Simulation summary

| Compound | Case | Functional | Remark | Total energy difference with respect to the wurtzite phase [meV per formula unit] |
|---|---|---|---|---|
| rock salt Al0.67Sc0.33N with Y on 2.08% of the cation sites | stress-free, one quasi-random Al31Sc16YN48 cell | r²SCAN+rVV10 | this method missed its lab check | 112.5 |
| rock salt-type GaN:In (4.17% of cations) | stress-free, one quasi-random Ga46In2N48 cell | PBEsol | the same calculation in r2SCAN+rVV10 missed its lab check | 847.7 |
| zinc blende ZnO with Mg on 50% of the cation sites | stress-free, one quasi-random Zn24Mg24O48 cell | r²SCAN+rVV10 | not checked against measurements | 36.5 |
| yttrium-doped zinc blende AlN, 41.7 at.% on the cation sublattice | stress-free, one quasi-random Al28Y20N48 cell | HSE06 on r²SCAN+rVV10 geometries | not checked against measurements | 107.5 |
| layered hexagonal (held flat) GaN with Ca on 4.17% of the cation sites and Ta on 2.08% of the cation sites | stress-free, one quasi-random Ga45Ca2TaN48 cell | HSE06 on r²SCAN+rVV10 geometries | not checked against measurements | 428.6 |
| dysprosium-doped zinc blende GaN, 33.3 at.% on the cation sublattice | stress-free, one quasi-random Ga32Dy16N48 cell | LDA | not checked against measurements | 63.4 |
| zinc blende AlN with Mg on 4.17% of the cation sites and O on 4.17% of the anion sites | stress-free, one quasi-random Al46Mg2N46O2 cell | HSE06 on r²SCAN+rVV10 geometries | not checked against measurements | 54.7 |
| ZB AlN containing 4.17% calcium and 4.17% hafnium (cation basis) | stress-free, one quasi-random Al44Ca2Hf2N48 cell | PBEsol | not checked against measurements | 67.2 |
| zinc blende GaN with Sc on 12.5% of the cation sites | stress-free, one quasi-random Ga42Sc6N48 cell | r²SCAN | not checked against measurements | 29.0 |
| O-doped rock-salt (Fm3̄m) Al$_{0.67}$Sc$_{0.33}$N with 6.25% O on the anion sublattice and 2.08% charge-compensating vacancies on the cation sublattice | stress-free, one quasi-random Al31Sc16N45O3 cell | HSE06 on r²SCAN+rVV10 geometries | the same calculation in r2SCAN+rVV10 missed its lab check | 104.2 |
| rock salt-type ZnO:Be (4.17% of cations) | stress-free, one quasi-random Zn46Be2O48 cell | HSE06 on r²SCAN+rVV10 geometries | the same calculation in r2SCAN+rVV10 missed its lab check | 291.6 |
| planar-constrained hexagonal h-AlN with 8.33% of the cations replaced by Mg and 8.33% by Zr | stress-free, one quasi-random Al40Mg4Zr4N48 cell | LDA | not checked against measurements | 112.0 |
| rock salt-type GaN:Sb (8.33% of cations) | stress-free, one quasi-random Ga44Sb4N48 cell | LDA | the same calculation in r2SCAN+rVV10 missed its lab check; a structure has almost no gap, so the k-mesh may be too coarse | 772.3 |
| rocksalt-structured AlN with substitutional Hf (12.5% of cation sites) and charge-compensating cation vacancies (4.17% of cation sites) | stress-free, one quasi-random Al40Hf6N48 cell | r²SCAN | the same calculation in r2SCAN+rVV10 missed its lab check | 247.2 |
| cubic zinc-blende (F-43m) Al$_{0.67}$Sc$_{0.33}$N with 12.5% O on the anion sublattice and compensating cation vacancies on 4.17% of cation sites | stress-free, one quasi-random Al30Sc16N42O6 cell | r²SCAN+rVV10 | not checked against measurements | 105.9 |
| magnesium-doped zinc blende ZnO, 4.17 at.% on the cation sublattice | stress-free, one quasi-random Zn46Mg2O48 cell | LDA | not checked against measurements | 14.1 |